Simulation summary

Within r2SCAN, Ti2AlCuO6 (space group R3) (biaxially strained by -1.2% in the (0001) plane) is found to have a calculated Eg of 1.12 eV.
Within LDA, Nb2TaZrN4 (space group P3m1) (biaxially strained by -2.4% in the (0001) plane) is found to have a calculated Eg of 0.00 eV.
Within optB86b-vdW, Mo3NbS8 (space group Pmm2) is found to have a calculated Eg of 0.00 eV.
Within LDA, TaNbO5 (space group Pm) is found to have a calculated Eg of 1.74 eV.